{"compound": "CN₅Ti₃", "space_group": "Pmmm, #47", "method": "r²SCAN", "crystal density [g cm⁻³]": 3.61, "cohesive energy [eV atom⁻¹]": 6.25, "DOS at the Fermi level [per eV per atom]": 0.112}
{"compound": "NbPd intermetallic", "space_group": "Pnma, #62", "method": "r²SCAN", "crystal density [g cm⁻³]": 10.06, "formation energy with respect to competing phases [meV/atom]": 171, "cohesive energy [eV atom⁻¹]": 5.43, "DOS at the Fermi level [per eV per atom]": 0.71}
{"compound": "Ca4PdO6", "space_group": "R-3c", "method": "r²SCAN", "crystal density [g cm⁻³]": 4.33, "formation energy with respect to competing phases [meV/atom]": -2, "cohesive energy [eV atom⁻¹]": 5.22}
{"compound": "α-stannous oxide", "method": "r²SCAN", "crystal density [g cm⁻³]": 6.25, "formation energy with respect to competing phases [meV/atom]": 41, "cohesive energy [eV atom⁻¹]": 4.41, "expt.": "density 6.45 g/cm³ (given as specific gravity), cohesive energy 837.1 kJ/mol (enthalpy of atomisation at 298.15 K)"}
{"compound": "Mg₂₄HgZn₇O₃₂ (magnesium mercury zinc oxide)", "space_group": "P4/mmm, #123", "method": "r²SCAN", "crystal density [g cm⁻³]": 4.73, "formation energy with respect to competing phases [meV/atom]": 52}
{"compound": "KNiCu5AlAs2", "space_group": "R3m", "method": "r²SCAN", "crystal density [g cm⁻³]": 6.17, "formation energy with respect to competing phases [meV/atom]": 13, "cohesive energy [eV atom⁻¹]": 3.71, "DOS at the Fermi level [per eV per atom]": 0.25}
{"compound": "CuMg(OH)4", "space_group": "P21/c", "method": "r²SCAN+U+rVV10", "crystal density [g cm⁻³]": 3.37, "formation energy with respect to competing phases [meV/atom]": 30}
{"compound": "ordered Mn₂Ge₀.₅Si₀.₅", "space_group": "P4mm, #99", "method": "r²SCAN", "crystal density [g cm⁻³]": 6.24, "cohesive energy [eV atom⁻¹]": 3.80, "DOS at the Fermi level [per eV per atom]": 0.398}
{"compound": "potassium metatitanate", "space_group": "Cc, #9", "method": "r²SCAN", "crystal density [g cm⁻³]": 2.69, "formation energy with respect to competing phases [meV/atom]": 53, "cohesive energy [eV atom⁻¹]": 5.08, "expt.": "K2TiO3 (orthorhombic, Cmcm): density 3.1 g/cm³ (298 K)"}
{"compound": "MgTa2N", "space_group": "P63/mmc", "method": "r²SCAN", "crystal density [g cm⁻³]": 11.07, "formation energy with respect to competing phases [meV/atom]": 292, "cohesive energy [eV atom⁻¹]": 6.09, "DOS at the Fermi level [per eV per atom]": 0.54}
{"compound": "Mg₃Zn₁₁O₁₄ (magnesium zinc oxide)", "space_group": "R3, #146", "method": "r²SCAN+rVV10", "crystal density [g cm⁻³]": 6.31, "formation energy with respect to competing phases [meV/atom]": 59, "cohesive energy [eV atom⁻¹]": 4.18}
{"compound": "Ni₃Cu₂ intermetallic", "space_group": "I4/mmm, #139", "method": "r²SCAN", "crystal density [g cm⁻³]": 9.26, "formation energy with respect to competing phases [meV/atom]": 10, "cohesive energy [eV atom⁻¹]": 4.34, "DOS at the Fermi level [per eV per atom]": 0.80}
{"compound": "AgCd₂GaS₂Se₂", "space_group": "Cm, #8", "method": "r²SCAN+rVV10", "crystal density [g cm⁻³]": 5.26, "formation energy with respect to competing phases [meV/atom]": 84, "cohesive energy [eV atom⁻¹]": 3.14}
{"compound": "AgSn₄Se₅ (silver tin selenide)", "space_group": "I4/m, #87", "method": "r²SCAN+rVV10", "crystal density [g cm⁻³]": 6.46, "formation energy with respect to competing phases [meV/atom]": 35, "cohesive energy [eV atom⁻¹]": 3.45, "DOS at the Fermi level [per eV per atom]": 0.29}
{"compound": "Lu2BiScS6", "space_group": "C2/m", "method": "r²SCAN+rVV10", "crystal density [g cm⁻³]": 5.50, "cohesive energy [eV atom⁻¹]": 5.17}
{"compound": "ScTaW2C4", "space_group": "Pmmn", "method": "r²SCAN", "crystal density [g cm⁻³]": 12.25, "formation energy with respect to competing phases [meV/atom]": 20, "cohesive energy [eV atom⁻¹]": 7.78, "DOS at the Fermi level [per eV per atom]": 0.09}
{"compound": "cupric nitrate", "space_group": "Pmn2₁, #31", "method": "r²SCAN+U+rVV10", "crystal density [g cm⁻³]": 2.79, "formation energy with respect to competing phases [meV/atom]": -74}
{"compound": "MAX-phase AlCHf₂", "method": "r²SCAN", "crystal density [g cm⁻³]": 9.94, "formation energy with respect to competing phases [meV/atom]": 24, "cohesive energy [eV atom⁻¹]": 6.75, "DOS at the Fermi level [per eV per atom]": 0.27, "expt.": "density 9.94 g/cm³ (theoretical density from lattice parameters)"}
{"compound": "L21 AlHfNi₂", "method": "r²SCAN", "crystal density [g cm⁻³]": 9.72, "formation energy with respect to competing phases [meV/atom]": 17, "cohesive energy [eV atom⁻¹]": 5.45, "DOS at the Fermi level [per eV per atom]": 0.67}
{"compound": "Ca3Lu3Ir3PtGe2Si4", "space_group": "Cm", "method": "r²SCAN", "crystal density [g cm⁻³]": 9.11, "formation energy with respect to competing phases [meV/atom]": 76, "cohesive energy [eV atom⁻¹]": 5.52, "DOS at the Fermi level [per eV per atom]": 0.25}
{"compound": "GeHfO₃₂W₇Y₇", "space_group": "P1, #1", "method": "r²SCAN+U", "crystal density [g cm⁻³]": 7.36}
{"compound": "LiCuFe₄O₈ (lithium copper iron oxide)", "space_group": "P4₃2₁2, #96", "method": "r²SCAN+U", "crystal density [g cm⁻³]": 4.90, "formation energy with respect to competing phases [meV/atom]": 7}
{"compound": "B₂CS", "space_group": "I4̄2d, #122", "method": "r²SCAN", "crystal density [g cm⁻³]": 3.09, "formation energy with respect to competing phases [meV/atom]": 78, "cohesive energy [eV atom⁻¹]": 5.94}
{"compound": "Y₄CuTe₄ (yttrium copper telluride)", "space_group": "P4̄3m, #215", "method": "r²SCAN+rVV10", "crystal density [g cm⁻³]": 6.39, "formation energy with respect to competing phases [meV/atom]": 230, "cohesive energy [eV atom⁻¹]": 4.69, "DOS at the Fermi level [per eV per atom]": 0.64}